Simulation summary

polar orthorhombic (Pca21) HfO2 with Mg on 3.12% of the cation sites and compensating vacancies on 1.56% of the O sites, clamped to the polar phase's (111) plane at 0% biaxial strain, in its own lowest orientation, one quasi-random Hf31MgO63 cell by PBEsol (remark: not checked against measurements) → short lattice constant of the pseudocubic cell 5.022 Å, pseudocubic lattice parameter bpc, with apc ≤ bpc ≤ cpc 5.050 Å, longest pseudocubic lattice parameter 5.223 Å
Al3V (I4/mmm), jump of one host Al atom into a neighboring Al vacancy, 2.78 Å jump with fractional vector -0.5, 0, -0.25, from the 2b Al site to the 4d Al site, D022 structure by RPBE (remark: not checked against measurements) → forward hop barrier 0.84 eV, reverse migration barrier 1.08 eV
Al₃Li (Pm-3m), Liᵢ by RPBE (remark: not checked against measurements) → effective E_f of the defect in stoichiometric material at 300 °C 1.97 eV
LaPt₂B₂C (I4/mmm), r2SCAN structure by LAK + Boltzmann transport with a constant relaxation time (remark: the same calculation in r2SCAN missed its lab check on Hall coefficients for a constant mean free path) → 295 K ordinary Hall coeff. (low field, B along a, − for electrons, + for holes) -0.795 ×10⁻¹⁰ m³/C, ordinary part of the weak-field Hall coefficient at 295 K for H//c (RH < 0 if electron-like) -2.22 ×10⁻¹⁰ m³/C, directionally averaged low-field Hall coefficient R0 at T = 295 K -1.27 ×10⁻¹⁰ m³/C
rutile GeO₂, B_O, in the growth that favours it most, with chemical potentials relative to the elements of -2.26 eV for B and -2.73 eV for O by r2SCAN with HSE06 band edges (remark: not checked against measurements) → defect formation energy at the valence band maximum (q = +3) -2.43 eV, defect formation energy at the valence band maximum (q = +2) 0.30 eV, defect formation energy at the valence band maximum (q = +1) 3.17 eV, defect formation energy at the valence band maximum (q = -1) 9.58 eV
β-Si₃N₄, Mgᵢ, charge +2, no free-carrier scattering, 1e20 defects/cm³, averaged over directions by r2SCAN + T-matrix and Boltzmann transport (remark: this method missed its lab check on dopants that give free carriers; the defect's scattering is probably a little low; this method makes the pure crystal's conductivity far too high; rough, as an atom is too loosely held to be harmonic) → LTC at 300 K with the defect modelled as massless and altering only the interatomic force constants 160 W/mK
isolated MgO(100) slab of 6 cation planes built from the B1 (Fm-3m) phase, bare by HSE06 on r2SCAN+rVV10 geometries (remark: not checked against measurements; the k-mesh can miss a band edge) → Eea relative to the bulk conduction-band edge (mean of both sides) -0.56 eV
gas-phase dissociative ionization e⁻ + InMeCl → InMe⁺ + Cl + 2 e⁻ by PBE0-D3(BJ)//ωB97X-D3(BJ) (remark: not checked against measurements) → minimum energy thermochemically required for the reaction at 0 K 10.13 eV